First-principles data

| formula | symmetry | theory | remark | E_form [eV per atom] |
|---|---|---|---|---|
| VFe2Sn | I4/mmm | SevenNet-l3i5 (machine-learned potential) | doubtful | -0.05 |
| orthorhombic ordered Ga0.4In0.6P0.6As0.4 | Imm2, #44 | PBE | - | -0.27 |
| orthorhombic WMo2ReS8 | Pmm2, #25 | rev-vdW-DF2 | - | -0.87 |
| Cd5S4Se | R3m | LDA | - | -0.66 |
| tetragonal HgGaAlTe4 | I-4, #82 | PBEsol | - | -0.30 |
| rhombohedral Rb2Cs2PCl | R-3m, #166 | PET-MAD-S 1.6 (machine-learned potential) | - | -0.93 |
| triclinic ordered Si0.5Ge0.5Se0.5S1.5 | P1, #1 | PBE | - | -0.45 |
| trigonal ordered Si0.5Ge0.5 | P3m1, #156 | PBE | - | 0.04 |
| CuPt-ordered InAs0.5Sb0.5 | - | r2SCAN | doubtful: it includes the strain energy of another functional's geometry | -0.30 |
| tetragonal CeFeRuP2 | I-4m2, #119 | PET-OMat-S (machine-learned potential) | - | -0.98 |
| trigonal PbGeBr6 | P312, #149 | revPBE | doubtful: it includes the strain energy of another functional's geometry | -0.81 |
| rhombohedral ordered Ga0.2Al0.8P | R3m, #160 | PBE | doubtful: it includes the strain energy of another functional's geometry | -0.62 |
| orthorhombic ordered PbS0.5Se0.5 | Pmm2, #25 | PET-OMat-S (machine-learned potential) | - | -0.55 |
| monoclinic HfNbW2O8 | C2/m, #12 | MS2 | doubtful: it includes the strain energy of another functional's geometry | -2.40 |
| Ca3Zn4Sb4 | Immm | PBEsol | - | -0.47 |
| trigonal ordered MgPbSe1.5Te0.5 | P3m1, #156 | PET-MAD-S 1.6 (machine-learned potential) | - | -0.86 |
| orthorhombic KCrVO5 | Pmn21, #31 | PBE+U | - | -2.18 |
| NbAg7 | Im-3m | PBEsol | doubtful: it includes the strain energy of another functional's geometry | 0.38 |
| tetragonal Pb2SnTiO6 | P4mm, #99 | r2SCAN | - | -2.06 |
| tetragonal HfZr2NbO8 | I-4, #82 | PBE | doubtful: it includes the strain energy of another functional's geometry | -3.15 |
| trigonal CsAgCl2 | P-3m1, #164 | PET-OMat-S (machine-learned potential) | - | -1.26 |
| orthorhombic CrNb2CN2 | Imm2, #44 | LDA | doubtful: it includes the strain energy of another functional's geometry | -0.92 |
| hexagonal CdMnAsCl | P-6m2, #187 | PBE+D3(BJ) | - | -0.18 |
| Mn3CoB4 | Pm | PET-OMat-S (machine-learned potential) | - | -0.46 |